First-principles data

Q: What does HSE06 give for an arsenic–gallium divacancy in cubic GaAs (charge +1, spin 1/2, about Cs symmetry, nucleus: As with 3 Ga at 2.45 Å, with the most spin) (remark: sensitive to the k-mesh; rough, as it's sensitive to the k-mesh)?
A: The arsenic-75 quadrupolar coupling constant C_Q is 91.7 MHz and the EFG asymmetry (V_xx − V_yy)/V_zz is 0.17.